First-principles data

Within PET-OMAD-S (machine-learned potential), ScGaN2 in P3m1 (+1% biaxial strain in the (11-20) plane) is found to have a strain-induced change in total energy of 1.963 meV/atom and an average in-plane stress (σxx + σyy)/2 (tensile > 0) of 2.481 GPa.

Within PET-MAD-S 1.6 (machine-learned potential), orthorhombic ordered PtGe0.5Si0.5 in Pmn21 ((001) biaxial strain, ε = +1.5%) is found to have a strain-induced change in total energy of 4.470 meV/atom and an average in-plane stress (σxx + σyy)/2 (tensile > 0) of 2.899 GPa.